First-principles data

Within DFT-r2SCAN, Mg3Rh4As (P4/mmm) is found to have a mass per unit volume of 8.03 g/cc, a cohesion energy of 4.29 eV per atom and a total density of states (TDOS) at E<sub>F</sub> of 0.226 per eV per atom.